First-principles data

Q: What does LDA give for TiHf₃O₈ (space group Immm)?
A: The energy of formation is -3.70 eV per atom.

Q: What does PBEsol give for a neutral Se vacancy (site 3 of 6) in a sheet of Bi₃SbSe₆ (20-atom host supercell, chemical potentials taken from the elemental phases)?
A: The defect formation energy is 1.92 eV.

Q: What does PBEsol give for a (110) film of RuAl (about 12 Å thick, with Mg for the outermost Al)?
A: The computed band gap is 0.00 eV.

Task: estimate the r²SCAN result for the (10-10) surface plane of MgS (space group P6₃mc) (7.0 Å thick).
Answer: computed smallest direct gap 3.430 eV

Task: estimate the PBE result for a Ga-for-Al substitution in AlBaGe (space group P-6m2) (+2.25% biaxial strain in the (0001) plane (indexed on the ordered cell), 1 in 8).
Answer: lattice constant a 4.482 Å, lattice constant c 5.100 Å, mean distance from the doped site to its 3 nearest neighbours 2.600 Å and change in volume per atom -0.166 %

Q: What does HSE06 give for the (0 0 1) surface plane of B1 SrS (12.1 Å thick)?
A: The computed smallest direct gap is 3.552 eV.
Experimentally, bulk SrS (NaCl structure, Fm-3m) has a smallest direct gap of 4.83 eV (2 K, at X).

Q: What does MACE-MPA-0 (machine-learned potential) give for TiGeN₂O (space group Cc)?
A: The energy of formation is -1.23 eV per atom.

Task: estimate the PBEsol result for the (100) surface of ZrTi5N6 (space group C2/m) (6.4 Å film).
Answer: density of states within about 0.2 eV of the Fermi level 0.367 states/eV per atom

Q: What does LDA give for a (001)-oriented slab of Ag (thickness ≈ 8 Å)?
A: The work function is 4.43 eV.

Q: What does PBEsol give for Pb substituting for Zr in HfZrCN (space group R3m) (12.5% Pb)?
A: The density of states within about 0.4 eV of the Fermi level is 0.248 states/eV per atom.

Task: estimate the WC result for the (110) surface of TiAu4 (space group I4/m) (4.6 Å film) (remark: doubtful: it includes the strain energy of another functional's geometry).
Answer: surface energy 1.37 J/m²

Q: What does PBE give for the (10-10) surface plane of 2H-AlP (6.7 Å thick)?
A: The ionization potential is 5.76 eV.